Computed values

1. Al₃Pd₂U [P6/mmm]: WC (remark: not the ground state) N(E) within ~0.2 eV of EF 1.367 states/eV per atom, spin polarization P close to the Fermi level 69.49 %, largest atomic spin magnetic moment 1.962 μ_B [experiment: ordered moment 0.85 μB (hexagonal, for U)]